Simulation summary

r²SCAN+rVV10 run on In2PdO4 (space group Immm, orthorhombic) finished: D_calc = 7.20 g/cm3, formation energy with respect to competing phases = 120 meV per atom, E_coh = 4.44 eV atom⁻¹
r²SCAN run on Cd3S3HCl (space group C2/c, monoclinic) finished: D_calc = 3.99 g/cm3, formation energy with respect to competing phases = 31 meV per atom, E_coh = 2.72 eV atom⁻¹
r²SCAN run on Al4CuPtNa2Si2 (space group I4/mmm, tetragonal) finished: D_calc = 4.40 g/cm3, E_coh = 3.90 eV atom⁻¹, N(EF) = 0.082 per eV per atom
r²SCAN run on Sn8Pd40Sc7Si (space group I4/mmm, tetragonal), no spin finished: D_calc = 9.67 g/cm3, E_coh = 4.65 eV atom⁻¹, N(EF) = 0.222 per eV per atom
r²SCAN+rVV10 run on pyrite-type MgSe2 (space group Pa-3) finished: D_calc = 4.53 g/cm3, formation energy with respect to competing phases = -22 meV per atom, E_coh = 3.41 eV atom⁻¹
rev-vdW-DF2 run on Ga4O5F2 (space group C2/m, monoclinic) finished: D_calc = 5.30 g/cm3, formation energy with respect to competing phases = 40 meV per atom
r²SCAN run on GaNi2Ge2 (space group P3m1, trigonal) finished: D_calc = 7.88 g/cm3, E_coh = 4.12 eV atom⁻¹, N(EF) = 0.514 per eV per atom
r²SCAN run on Ti2BiSb3 (space group Fmm2) finished: D_calc = 8.31 g/cm3, formation energy with respect to competing phases = 54 meV per atom, E_coh = 3.54 eV atom⁻¹, N(EF) = 0.23 per eV per atom
r²SCAN run on NbLu3O7 (space group Cm, monoclinic) finished: D_calc = 8.86 g/cm3, formation energy with respect to competing phases = 28 meV per atom, E_coh = 7.17 eV atom⁻¹
GGA-PBEsol run on CuNiSr (space group P-3m1, trigonal) finished: D_calc = 5.16 g/cm3, formation energy with respect to competing phases = 153 meV per atom, N(EF) = 0.80 per eV per atom
r²SCAN run on Ga6K22Te7 (space group Fm-3m, cubic) finished: D_calc = 2.56 g/cm3, formation energy with respect to competing phases = 140 meV per atom, E_coh = 2.14 eV atom⁻¹, N(EF) = 0.27 per eV per atom
r²SCAN run on Zr15O32Te (space group P1, triclinic) finished: D_calc = 5.82 g/cm3, E_coh = 7.28 eV atom⁻¹